CuVO3F (space group P-1) was studied in r²SCAN, where its V–O nearest-neighbor distance equals 1.63 Å, its Cu–O nearest-neighbor distance equals 1.88 Å and its Cu–F nearest-neighbor distance equals 1.93 Å.

Within r²SCAN, orthorhombic perovskite TaNaO3 (space group No. 62) (evaluated at temperature T = 300 K) is found to have a κ_lat of 4.5 W/mK, a lattice thermal conductivity without isotope scattering of 4.5 W/mK, a lattice thermal conductivity including grain-boundary scattering (100 nm grains) of 4.2 W/mK, a lattice heat diffusivity of 1.6 mm²/s, a C_V/V of 2.82 MJ/(m³ K) and an anharmonic phonon line width in % of frequency (heat-capacity-weighted average) of 3.2.

Within r2SCAN with spin–orbit coupling, electrons in the conduction band of CuMgYP2 (space group No. 156) (remark: The undoped crystal's own electrons and holes change the coefficient by 10 μV/K or more up to 10¹⁹ per cm³ at 600 K and up to 10²⁰ at 900 K, and the second set's often at heavier doping and lower temperature too. Those values, of which some even have their sign reversed, hang on the gap, and on giving electrons and holes the same relaxation time. r2SCAN usually makes a gap too narrow. HSE06 gives these bands a gap of 0.77 eV) is found to have a maximum S²σ/τ at 300 K of 12 ×10¹⁰ W/(m K² s), a maximum S²σ/τ at 600 K of 39 ×10¹⁰ W/(m K² s) and a maximum S²σ/τ at 900 K of 75 ×10¹⁰ W/(m K² s).

Ba2YTaO6 (space group Fm-3m) was studied in HSE06, where its ion-clamped dielectric constant equals 4.05, its refractive index equals 2.01, its birefringence equals 0.000, its normal-incidence reflectivity from ε_∞ equals 0.113 and its α_el equals 18.2 Å³ per formula unit.

In2TeSe4 (space group No. 87) (evaluated at temperature T = 300 K) was studied in r2SCAN+rVV10, where its single-grain lattice thermal conductivity κ_l (a axis, 100 nm grain) equals 1.8 W/mK, its grain-interior phonon thermal conductivity parallel to b at 100 nm grain size equals 1.8 W/mK and its c-axis lattice thermal conductivity of a single 100 nm grain equals 2.5 W/mK.

Electrons in Cs2U2O7 (space group C2/m) was studied in r2SCAN with spin–orbit coupling (remark: The undoped crystal's own electrons and holes change the coefficient by 10 μV/K or more up to 10¹⁸ per cm³ at 900 K, and the second set's often at heavier doping and lower temperature too. Those values hang on the gap, and on giving electrons and holes the same relaxation time. r2SCAN usually makes a gap too narrow. HSE06 gives these bands a gap of 2.96 eV), where its maximum S²σ/τ at 300 K equals 8.0 ×10¹⁰ W/(m K² s), its maximum S²σ/τ at 600 K equals 11 ×10¹⁰ W/(m K² s) and its maximum S²σ/τ at 900 K equals 12 ×10¹⁰ W/(m K² s).

Within r²SCAN, Bi2TbO4Cl (space group No. 123) (evaluated at temperature T = 600 K) is found to have an ω at 50% κ_ph accumulation of 59 cm⁻¹ and an ω at 90% κ_ph accumulation of 325 cm⁻¹.

Within r2SCAN+rVV10, SbAsO4 (space group No. 11) is found to have an As–O nearest-neighbor distance of 1.67 Å and a Sb–O nearest-neighbor distance of 2.00 Å.

Within r2SCAN with spin–orbit coupling, electrons in the conduction band of SO3 (space group No. 14) is found to have a maximum S²σ/τ at 300 K of 3.6 ×10¹⁰ W/(m K² s), a maximum S²σ/τ at 600 K of 9.7 ×10¹⁰ W/(m K² s) and a maximum S²σ/τ at 900 K of 16 ×10¹⁰ W/(m K² s).

Within r2SCAN+U, orthorhombic FeLaO3 is found to have a highest phonon frequency ω_max of 666 cm⁻¹, an average phonon frequency of 305 cm⁻¹, a Debye temperature Θ_D based on the mean phonon frequency ⟨ω⟩ of 586 K, a largest gap in the phonon spectrum of 49 cm⁻¹, a ZPE of 56.8 meV per atom and an isochoric specific heat capacity (298 K) of 0.420 J g⁻¹ K⁻¹.

Electrons in the conduction band of monoclinic CaC2-III was studied in r2SCAN with spin–orbit coupling, where its absolute Seebeck coefficient S(T = 300 K) at doping level N = 1e+18 cm⁻³ equals -491 μV/K, its absolute Seebeck coefficient S(T = 300 K) at doping level N = 1e+19 cm⁻³ equals -296 μV/K, its absolute Seebeck coefficient S(T = 300 K) at doping level N = 1e+20 cm⁻³ equals -122 μV/K and its absolute Seebeck coefficient S(T = 300 K) at doping level N = 1e+21 cm⁻³ equals -31 μV/K.

Within r²SCAN, RuNiSe4 (space group No. 14) (evaluated at temperature T = 300 K) is found to have a median mean free path of heat-carrying phonons of 33 nm, a median group velocity v_g of the heat carriers of 2.6 km s⁻¹ and a thermal-conductivity-weighted median phonon lifetime of 14 ps.